First-principles data

When AgCuAl$_{2}$ (R3m) is calculated with HISS (remark: doubtful), the mean magnitude of the group velocity on the Fermi surface is 8.797 10⁵ m/s. When BaMgAsBr (P4/nmm) (+1% biaxial strain in the (110) plane) is calculated with r²SCAN, the lowest optical-branch frequency at the BZ center (negative for an imaginary mode) is 37.99 1/cm, the mean clamped-ion dielectric constant is 6.199 and the polarization-averaged long-wavelength refractive index is 2.490.